With r2SCAN, we obtain for a (110)-oriented film of PdAl₂ (approx. thickness 15 Å, Ga instead of the outermost Al) an electronic density of states near the Fermi level (within about 0.2 eV) of 0.382 states/eV per atom. Calculations on a two-dimensional structure of TaWS₄ (No. 59) (thickness of 3 layers) with rVV10 yield an electronic density of states near the Fermi level (within about 0.2 eV) of 0.433 states/eV per atom. Calculations on the (11-20) surface of LaIrAl2 (R3m) (6.5 Å film) with r2SCAN yield an electronic density of states near the Fermi level (within about 0.2 eV) of 0.678 states/eV per atom. Calculations on a (110) film of Ru2CoCuAl4 (about 8 Å thick) with HSE06 yield an electronic density of states near the Fermi level (within about 0.2 eV) of 0.284 states/eV per atom, a spin polarization near the Fermi level of 9.39 % and a largest atomic spin magnetic moment of 1.610 Bohr magnetons. Calculations on HfTiGe₄ (No. 12) with r2SCAN yield an electronic density of states near the Fermi level (within about 0.2 eV) of 0.483 states/eV per atom. Calculations on a CaRuNiSi₂(100) slab (No. 119) (4.0 Å thick film) with PBEsol (remark: doubtful) yield an electronic density of states near the Fermi level (within about 0.2 eV) of 0.728 states/eV per atom. Calculations on SiSn (I213) with r2SCAN-L yield an electronic density of states near the Fermi level (within about 0.2 eV) of 0.381 states/eV per atom. With PBEsol, we obtain for a CrPd₂Au₆(001) slab (No. 12) (12.1 Å thick film) (remark: not the ground state) an electronic density of states near the Fermi level (within about 0.2 eV) of 0.545 states/eV per atom, a spin polarization near the Fermi level of 39.49 % and a largest atomic spin magnetic moment of 3.369 Bohr magnetons. With r2SCAN, we obtain for a CaLa₅(110) slab (No. 123) (5.1 Å thick film) an electronic density of states near the Fermi level (within about 0.2 eV) of 1.637 states/eV per atom. Calculations on a HfNb₂Ga₂(100) slab (No. 127) (7.0 Å thick film) with vdW-DF-C09 yield an electronic density of states near the Fermi level (within about 0.2 eV) of 1.205 states/eV per atom. With HSE06, we obtain for a (10-10) film of Ta2NbP3 (about 10 Å thick ({11-20} on the underlying hexagonal axes), with Ti for the outermost Ta) an electronic density of states near the Fermi level (within about 0.2 eV) of 0.455 states/eV per atom. Calculations on a Heusler MnRu₂Ga(110) slab (No. 225) (6.3 Å thick film) with r2SCAN (remark: not the ground state) yield an electronic density of states near the Fermi level (within about 0.2 eV) of 0.690 states/eV per atom, a spin polarization near the Fermi level of 54.59 % and a largest atomic spin magnetic moment of 3.858 Bohr magnetons. With r2SCAN, we obtain for a VNi₅(100) slab (No. 65) (3.5 Å thick film) an electronic density of states near the Fermi level (within about 0.2 eV) of 1.276 states/eV per atom. With r2SCAN, we obtain for a L21 YCu₂In(110) slab (4.6 Å thick film) (remark: doubtful) an electronic density of states near the Fermi level (within about 0.2 eV) of 0.473 states/eV per atom. Calculations on a VMo₂(010) slab (No. 63) (13.0 Å thick film) with PBEsol yield an electronic density of states near the Fermi level (within about 0.2 eV) of 0.723 states/eV per atom. Calculations on a Sc₄Zn₃Al(112̄0) slab (No. 166) (7.0 Å thick film) with HSE12 yield an electronic density of states near the Fermi level (within about 0.2 eV) of 0.577 states/eV per atom. With HISS, we obtain for the (100) surface of V2Pd5 (C2/c) (12.1 Å film) an electronic density of states near the Fermi level (within about 0.2 eV) of 0.218 states/eV per atom, a spin polarization near the Fermi level of 12.58 % and a largest atomic spin magnetic moment of 2.464 Bohr magnetons. Calculations on the (010) surface of TiCoNi4Al4 (Cm) (6.1 Å film) with vdW-DF2 yield an electronic density of states near the Fermi level (within about 0.2 eV) of 0.676 states/eV per atom. Calculations on a La₆C₂N(010) slab (No. 12) (3.6 Å thick film) with MVS yield an electronic density of states near the Fermi level (within about 0.2 eV) of 1.024 states/eV per atom. With r2SCAN, we obtain for a (100) film of MnNi4Ge (about 11 Å thick (on the ordered crystal's own axes), with Fe for the outermost Ni) an electronic density of states near the Fermi level (within about 0.2 eV) of 0.796 states/eV per atom, a spin polarization near the Fermi level of -41.77 % and a largest atomic spin magnetic moment of 3.557 Bohr magnetons. Calculations on the (001) surface of SrPt4Ga2 (P42/mnm) (4.0 Å film) with HSE06 yield an electronic density of states near the Fermi level (within about 0.2 eV) of 0.418 states/eV per atom. Calculations on a sheet of TaSe2 (P-6m2) (4 layers) with LDA yield an electronic density of states near the Fermi level (within about 0.2 eV) of 0.828 states/eV per atom. With r2SCAN, we obtain for the (100) surface of Zr2Si (I4/mmm) (3.9 Å film) an electronic density of states near the Fermi level (within about 0.2 eV) of 1.246 states/eV per atom. Calculations on ZrTiN2 (C2/m) with r2SCAN yield an electronic density of states near the Fermi level (within about 0.2 eV) of 0.400 states/eV per atom. With HSE06, we obtain for the (100) surface of SrScHfPt2 (I-4m2) (9.1 Å film) an electronic density of states near the Fermi level (within about 0.2 eV) of 0.837 states/eV per atom. With r2SCAN, we obtain for a PdAu₂In(100) slab (No. 119) (6.2 Å thick film) (remark: doubtful) an electronic density of states near the Fermi level (within about 0.2 eV) of 0.419 states/eV per atom. With r2SCAN, we obtain for a BaAu₂(110) slab (No. 141) (7.8 Å thick film) (remark: doubtful: the k-mesh, or the interpolation on it, may be too coarse) an electronic density of states near the Fermi level (within about 0.2 eV) of 0.304 states/eV per atom. Calculations on an Y₅ScCu₄(110) slab (No. 123) (9.7 Å thick film) with HISS yield an electronic density of states near the Fermi level (within about 0.2 eV) of 0.788 states/eV per atom. Calculations on an IrGaGe₂(010) slab (No. 63) (12.8 Å thick film) with PBEsol yield an electronic density of states near the Fermi level (within about 0.2 eV) of 0.377 states/eV per atom. Calculations on the (110) surface of Fe2Pd8Sb (C2/m) (7.6 Å film) with r2SCAN yield an electronic density of states near the Fermi level (within about 0.2 eV) of 0.572 states/eV per atom, a spin polarization near the Fermi level of -36.02 % and a largest atomic spin magnetic moment of 3.487 Bohr magnetons. Calculations on a BaPd₂GeAs(100) slab (No. 139) (4.4 Å thick film) with PBEsol yield an electronic density of states near the Fermi level (within about 0.2 eV) of 1.024 states/eV per atom. With HSEsol, we obtain for the (010) surface of η-AuSn4 (Ccce) (11.8 Å film) (remark: doubtful) an electronic density of states near the Fermi level (within about 0.2 eV) of 0.428 states/eV per atom.